Computed values

r2SCAN meta-GGA predicts that Al at the Y position paired with Ge at the Y position in C-type Y2O3 (C1 geometry, q = -1) has a mean distance from Al to 3 O neighbours (for the defect's Al) of 1.824 Å and a net spin moment of 0 μB.